First-principles data

At the HSE level, the N$_\text{O}$–F$_\text{O}$ center in m-zirconium dioxide (charge +1, spin 1/2, on the O site with 3 Zr at a mean 2.09 Å and the O site with 3 Zr at a mean 2.09 Å, about C1 symmetry, nucleus: Zr with 6 O at 2.06 to 2.30 Å and 1 N at 2.15 Å, 2.15 Å from the atom with the most spin) (remark: this charge is never the stable one; the isotropic part is numerically unsure by about 3 MHz; the isotropic part lacks core polarization) shows a principal ⁹¹Zr hyperfine value (smallest in size) of 10.6 MHz, a principal ⁹¹Zr hyperfine value (middle in size) of 15.6 MHz and a principal ⁹¹Zr hyperfine value (largest in size) of 16.4 MHz.
According to HSE, the Zr$_\text{Hf}$–Ta$_\text{Hf}$ center in polar orthorhombic hafnia (space group Pca2$_1$, orthorhombic) (charge -1, spin 1, about C1 symmetry, nucleus: Zr with 7 O at 2.06 to 2.32 Å, part of the defect, 3.34 Å from the atom with the most spin) (remark: hardly checked against measurements for such a metal; the isotropic part is numerically unsure by about 3 MHz; the electron may be partly the host's own; the isotropic part lacks core polarization) has a principal ⁹¹Zr hyperfine value (smallest in size) of 4.29 MHz, a principal ⁹¹Zr hyperfine value (middle in size) of 5.67 MHz and a principal ⁹¹Zr hyperfine value (largest in size) of 6.64 MHz.
According to HSE, the Ga$_\text{Hf}$–C$_\text{O}$ center in ordered Hf$_{0.5}$Zr$_{0.5}$O$_2$ (space group Pc, monoclinic) (polar orthorhombic phase, Hf and Zr in alternate (001) planes, charge 0, spin 1/2, on the O site with 2 Hf and 1 Zr at a mean 2.11 Å, about C1 symmetry, nucleus: Zr with 7 O at 2.03 to 2.83 Å and 1 C at 2.31 Å, 2.31 Å from the atom with the most spin) (remark: this charge is never the stable one; the isotropic part is numerically unsure by about 3 MHz; the isotropic part lacks core polarization) has a principal ⁹¹Zr hyperfine value (smallest in size) of 11.4 MHz, a principal ⁹¹Zr hyperfine value (middle in size) of 12.8 MHz and a principal ⁹¹Zr hyperfine value (largest in size) of 13.7 MHz.
According to HSE, the Zr$_\text{Al}$–Si$_\text{Al}$ center in aluminum nitride (charge 0, spin 1, about C1 symmetry, nucleus: Zr with 5 N at 2.12 to 2.67 Å, part of the defect and with the most spin) (remark: hardly checked against measurements for such a metal; much of the isotropic part may be the PAW potential's error; the isotropic part is numerically unsure by about 3 MHz; the orbital term is left out, and may be large; the isotropic part lacks core polarization) has a principal ⁹¹Zr hyperfine value (smallest in size) of 53.4 MHz, a principal ⁹¹Zr hyperfine value (middle in size) of 70.4 MHz and a principal ⁹¹Zr hyperfine value (largest in size) of 73.9 MHz.